tetragonal Al7SrBaGe (#99) (+2% biaxial strain in the (001) plane) was studied in PET-OMat-S (machine-learned potential), where its energy difference ΔE with respect to the unstrained lattice equals 4.408 meV per atom and its average in-plane stress (tensile positive) equals 1.401 GPa.
Within PET-OMAD-S (machine-learned potential), monoclinic ordered W0.6Mo0.4 (#12) (-1% biaxial strain in the (010) plane) is found to have an energy difference ΔE with respect to the unstrained lattice of 4.131 meV per atom and an average in-plane stress (tensile positive) of -4.391 GPa.
Within DFT-PBE, B1 gallium mononitride (+1.6% uniaxial strain along [111], other dimensions held) is found to have an energy difference ΔE with respect to the unstrained lattice of 3.691 meV per atom and a stress along the uniaxial loading direction (positive for tension) of 7.511 GPa.
Within DFT-PBE, tetragonal Cd2K3Cl7 (#139) (-2.25% biaxial strain in the (100) plane, other dimensions held) is found to have an energy difference ΔE with respect to the unstrained lattice of 6.734 meV per atom and an average in-plane stress (tensile positive) of -1.460 GPa.
Pd7Se2 (P21/c) (-1.2% biaxial strain in the (010) plane) was studied in PET-OMat-S (machine-learned potential), where its energy difference ΔE with respect to the unstrained lattice equals 1.710 meV per atom and its average in-plane stress (tensile positive) equals -1.447 GPa.
Within DFT-PBE, KCO2 (Pbam) (+4.5% shear strain between [010] and [001]) is found to have an energy difference ΔE with respect to the unstrained lattice of 0.497 meV per atom and a shearing stress of 0.234 GPa.
Within PBE+D3, tetragonal Cu2CaO2 (#141) (+2.25% shear strain between [110] and [001]) is found to have an energy difference ΔE with respect to the unstrained lattice of 0.631 meV per atom and a shearing stress of 0.700 GPa.
4H-germanium (+2% biaxial strain in the (0001) plane) was studied in DFT-PBEsol, where its energy difference ΔE with respect to the unstrained lattice equals 8.737 meV per atom and its average in-plane stress (tensile positive) equals 2.991 GPa.
Within DFT-PBEsol, rhombohedral GaCo4Ge3 (#146) (-2% biaxial strain in the (11-20) plane) (remark: doubtful) is found to have an energy difference ΔE with respect to the unstrained lattice of 10.03 meV per atom.
Within Stillinger-Weber (force field), hexagonal cadmium monosulfide (-0.8% biaxial strain in the (0001) plane) is found to have an energy difference ΔE with respect to the unstrained lattice of 1.389 meV per atom and an average in-plane stress (tensile positive) of -1.137 GPa.
monoclinic ditantalum pentoxide (#8) (+4.5% shear strain between [010] and [001]) was studied in DFT-PBEsol, where its energy difference ΔE with respect to the unstrained lattice equals 5.068 meV per atom and its shearing stress equals 2.785 GPa.
Within PBE+D3, Ca2SnO4 (Pbam) (-0.5% uniaxial strain along [001]) is found to have an energy difference ΔE with respect to the unstrained lattice of 0.212 meV per atom and a stress along the uniaxial loading direction (positive for tension) of -1.025 GPa.
tetragonal Cd7Si (#123) (+0.5% uniaxial strain along [001]) was studied in PET-MAD-S 1.6 (machine-learned potential), where its energy difference ΔE with respect to the unstrained lattice equals 0.087 meV per atom and its stress along the uniaxial loading direction (positive for tension) equals 0.262 GPa.
Within DFT-PBEsol, trigonal Zn5MgO6 (#156) (+1.5% uniaxial strain along [1-100]) is found to have an energy difference ΔE with respect to the unstrained lattice of 0.948 meV per atom and a stress along the uniaxial loading direction (positive for tension) of 1.794 GPa.
CdInAlO4 (R3m) (-1.6% biaxial strain in the (11-20) plane) was studied in DFT-PBEsol, where its energy difference ΔE with respect to the unstrained lattice equals 4.669 meV per atom and its average in-plane stress (tensile positive) equals -3.681 GPa.
Within SevenNet-l3i5 (machine-learned potential), orthorhombic Al6NiRh2Ru3 (#71) (+3% shear strain between [001] and [100]) is found to have an energy difference ΔE with respect to the unstrained lattice of 2.350 meV per atom and a shearing stress of 1.879 GPa.
Within PET-MAD-S 1.6 (machine-learned potential), trigonal GaInPSb (#156) (+2% biaxial strain in the (0001) plane) is found to have an energy difference ΔE with respect to the unstrained lattice of 6.453 meV per atom and an average in-plane stress (tensile positive) of 1.820 GPa.
orthorhombic CoMnP (#62) (-0.75% biaxial strain in the (001) plane) was studied in MACE-MPA-0 (machine-learned potential), where its energy difference ΔE with respect to the unstrained lattice equals 1.127 meV per atom and its average in-plane stress (tensile positive) equals -2.143 GPa.
Within DFT (LDA), alpha-cadmium indium selenide (+6.75% shear strain between [110] and [001]) is found to have an energy difference ΔE with respect to the unstrained lattice of 9.278 meV per atom and a shearing stress of 1.628 GPa.
Within PET-MAD-S 1.6 (machine-learned potential), orthorhombic MoWVSi6 (#42) (+4.5% shear strain between [100] and [010]) is found to have an energy difference ΔE with respect to the unstrained lattice of 17.44 meV per atom and a shearing stress of 9.458 GPa.
monoclinic AlBN2 (#8) (+3% uniaxial strain along [010]) was studied in CHGNet 0.3.0 (machine-learned potential), where its energy difference ΔE with respect to the unstrained lattice equals 9.461 meV per atom and its stress along the uniaxial loading direction (positive for tension) equals 11.61 GPa.
Within DFT-PBE, alpha-tungstia (#130) (-1.5% biaxial strain in the (100) plane) is found to have an energy difference ΔE with respect to the unstrained lattice of 3.996 meV per atom and an average in-plane stress (tensile positive) of -2.768 GPa.
monoclinic Al5Cu3 (#6) (+2% uniaxial strain along [100]) was studied in EAM (force field), where its energy difference ΔE with respect to the unstrained lattice equals 1.758 meV per atom and its stress along the uniaxial loading direction (positive for tension) equals 1.881 GPa.
Within DFT-PBE, cubic ordered Sc0.25In0.75N (#221) (-3% biaxial strain in the (001) plane) is found to have an energy difference ΔE with respect to the unstrained lattice of 22.30 meV per atom and an average in-plane stress (tensile positive) of -9.945 GPa.
monoclinic NiCoGeSi (#4) (-1% biaxial strain in the (100) plane) was studied in PET-OMat-S (machine-learned potential), where its energy difference ΔE with respect to the unstrained lattice equals 1.734 meV per atom and its average in-plane stress (tensile positive) equals -2.373 GPa.
rhombohedral SnPbSTe (#160) (-1.5% biaxial strain in the (0001) plane, other dimensions held) was studied in MACE-MPA-0 (machine-learned potential), where its energy difference ΔE with respect to the unstrained lattice equals 3.508 meV per atom and its average in-plane stress (tensile positive) equals -1.262 GPa.
monoclinic ordered Ge0.2Si0.8 (#8) (-0.5% biaxial strain in the (100) plane) was studied in DFT-PBE, where its energy difference ΔE with respect to the unstrained lattice equals 0.635 meV per atom and its average in-plane stress (tensile positive) equals -0.953 GPa.
Within DFT-PBE, monoclinic ordered Zr0.5Ti0.5O2 (#11) (+1.5% biaxial strain in the (100) plane) is found to have an energy difference ΔE with respect to the unstrained lattice of 4.463 meV per atom and an average in-plane stress (tensile positive) of 4.249 GPa.
tetragonal tin(IV) oxide (#87) (+1.6% uniaxial strain along [001]) was studied in rigid-ion Morse (force field), where its energy difference ΔE with respect to the unstrained lattice equals 3.329 meV per atom and its stress along the uniaxial loading direction (positive for tension) equals 4.407 GPa.
hexagonal NaSb3O9 (#191) (-2% biaxial strain in the (0001) plane) was studied in PET-OMat-S (machine-learned potential), where its energy difference ΔE with respect to the unstrained lattice equals 14.11 meV per atom and its average in-plane stress (tensile positive) equals -8.014 GPa.
Within MACE-MPA-0 (machine-learned potential), GaAlP2 (P3m1) (-1.5% uniaxial strain along [0001]) is found to have an energy difference ΔE with respect to the unstrained lattice of 2.486 meV per atom and a stress along the uniaxial loading direction (positive for tension) of -2.532 GPa.
Within EAM (force field), monoclinic NiCo3 (#10) (+0.5% uniaxial strain along [001]) is found to have an energy difference ΔE with respect to the unstrained lattice of 0.218 meV per atom and a stress along the uniaxial loading direction (positive for tension) of 1.220 GPa.